{"formula": "MgLu₃O", "sg": "R3̄m", "case": "in the MgGd₃O lattice", "xc": "DFT-HSE06", "density of states within about 0.4 eV of the Fermi energy [states/eV per atom]": 0.592}
{"formula": "TaVIr₆Al₄", "sg": "I4/mmm", "xc": "DFT-PBEsol", "density of states within about 0.4 eV of the Fermi energy [states/eV per atom]": 0.373, "G_Hill [GPa]": 142.6, "Young's modulus (Voigt–Reuss–Hill average) [GPa]": 362.5, "maximum phonon frequency at Γ (simulation cell) [cm⁻¹]": 400.1, "E_mix (ref. TaIr₃Al₂ and VIr₃Al₂, both P4/mmm) [meV/atom]": -2.628, "isotropic Poisson ratio (VRH)": 0.272}
{"formula": "MgPt2Ni", "sg": "C2/m", "xc": "rev-vdW-DF2", "density of states within about 0.4 eV of the Fermi energy [states/eV per atom]": 0.886, "spin polarisation near the Fermi level [%]": -15.35, "highest spin magnetic moment among all atomic sites [μB]": 0.405}
{"formula": "Ba3Pd3Zn3CdSi2", "sg": "Cm", "xc": "DFT-HSE06", "density of states within about 0.4 eV of the Fermi energy [states/eV per atom]": 0.427}
{"formula": "TaNi₃", "sg": "Fmmm", "xc": "DFT (LDA)", "density of states within about 0.4 eV of the Fermi energy [states/eV per atom]": 0.416}
{"formula": "ordered Hf₀.₅Zr₀.₅Ni₂B₂", "sg": "Cmmm", "xc": "DFT-HSE06", "density of states within about 0.4 eV of the Fermi energy [states/eV per atom]": 0.355, "maximum phonon frequency at Γ (simulation cell) [cm⁻¹]": 699.3}
{"formula": "B₅N₃As₂", "sg": "Amm2", "xc": "BEEF-vdW", "density of states within about 0.4 eV of the Fermi energy [states/eV per atom]": 0.131}
{"formula": "WTiSiGe3", "sg": "C2", "xc": "r²SCAN+SOC", "density of states within about 0.4 eV of the Fermi energy [states/eV per atom]": 0.359}